Simulation summary

amorphous HfO2 with 6.7×10¹⁴ OH/cm², reaction O-H* + GaCl3 → O-GaCl2* + HCl, supercell area of 1.19 nm² / optB88-vdW//r2SCAN+rVV10 (remark: r2SCAN+rVV10 missed its lab check on barriers; a lower path may exist; one patch of a glass that a learned potential made; the products lie above the transition state; the saddle covers only an earlier part of the step) / ETS − E(separated reactants): -1.09 eV
Cu (111), bare, reaction Ru(EtCp)2 → C14H17Ru* + H* (by C-H scission; Ru(EtCp)2 = bis(ethylcyclopentadienyl)ruthenium) at a full inhibitor layer of butanoic acid (bound by nPrCOOH → C4H7O2* + ½ H2; 6.1 per nm²), less one molecule per cell,, cell footprint 1.48 nm², gas pressure set to 10 Pa / transition-state theory on rev-vdW-DF2//r2SCAN+rVV10 (remark: not checked against measurements; an unconfirmed saddle; the inhibitors move aside, over an unknown barrier; with estimated vibrations) / Arrhenius parameter Ea for the rate constant from the adsorbed state at 250 °C: 2.26 eV / log k (base 10, k in s⁻¹) for the surface reaction from the adsorbed state at 250 °C: -7.9 / log10 of the rate constant of the reverse reaction in s⁻¹ at 250 °C: 9.9 / log10 of the reaction probability at 250 °C: -22.7
amorphous SiO2 with 4.1×10¹⁴ OH/cm², reaction Ru(tmm)(CO)3 → Ru(tmm)(CO)2* + CO (Ru(tmm)(CO)3 = tricarbonyl(trimethylenemethane)ruthenium) at a full inhibitor layer of 1,3-diisopropylimidazol-2-ylidene (bound by IiPr + H* → C9H17N2*; 0.7 per nm²), supercell area of 1.45 nm² / rev-vdW-DF2//r2SCAN+rVV10 (remark: not checked against measurements; an unconfirmed saddle; one patch of a glass that a learned potential made; the slab has a lower form) / ETS − E(separated reactants): 1.13 eV / reaction barrier from the adsorbed state: 1.73 eV / TS energy on the inhibited surface relative to that on the uninhibited surface, each at its best site: 0.04 eV
W (110), bare, reaction Ta(NtBu)(NMe2)3 → C10H26N4Ta* + H* (by C-H scission; Ta(NtBu)(NMe2)3 = (tert-butylimido)tris(dimethylamido)tantalum) at a full inhibitor layer of butanethiol (bound by BuSH → C4H9S* + ½ H2; 6.1 per nm²), less one molecule per cell,, cell footprint 1.48 nm², gas pressure set to 10 Pa / transition-state theory on optB88-vdW//r2SCAN+rVV10 (remark: not checked against measurements; from a constrained structure, not a true saddle; the reference layer relaxed to a lower form; with estimated vibrations) / Arrhenius parameter Ea for the rate constant from the adsorbed state at 250 °C: 2.92 eV / log k (base 10, k in s⁻¹) for the surface reaction from the adsorbed state at 250 °C: -19.0 / log10 of the reaction probability at 250 °C: -30.5
clean (100) surface of TiN, GaCl3 adsorbed on a full inhibitor layer of aniline (bound by aniline → C6H6N* + ½ H2; 4.5 per nm²), less one molecule per cell,, supercell area of 1.78 nm² / transition-state theory on rev-vdW-DF2//r2SCAN+rVV10 (remark: not checked against measurements; with estimated vibrations) / Arrhenius activation energy of molecular desorption at 250 °C: 1.48 eV / log10 of the rate constant for non-dissociative desorption in s⁻¹ at 150 °C: -0.1 / log10 of the rate constant for non-dissociative desorption in s⁻¹ at 250 °C: 3.2 / log10 of the rate constant for non-dissociative desorption in s⁻¹ at 350 °C: 5.5
Ru (0001), bare, reaction Ru(tmm)(CO)3 → Ru(tmm)(CO)2* + CO* (Ru(tmm)(CO)3 = tricarbonyl(trimethylenemethane)ruthenium) at a full inhibitor layer of p-toluidine (bound by toluidine → C7H8N* + ½ H2; 1.9 per nm²), less one molecule per cell,, cell footprint 1.57 nm², gas pressure set to 10 Pa / transition-state theory on r2SCAN+rVV10 (remark: not checked against measurements; an unconfirmed saddle; with estimated vibrations) / Arrhenius parameter Ea for the rate constant from the adsorbed state at 250 °C: 0.63 eV / base-10 logarithm of the Arrhenius A factor for reaction from the adsorbed precursor state in s⁻¹ at 250 °C: 13.1 / log k (base 10, k in s⁻¹) for the surface reaction from the adsorbed state at 250 °C: 7.0 / log10 of the rate constant of the reverse reaction in s⁻¹ at 250 °C: 6.7 / base-10 logarithm of the per-site forward rate in s⁻¹ at 250 °C, assuming no reverse reaction: 4.2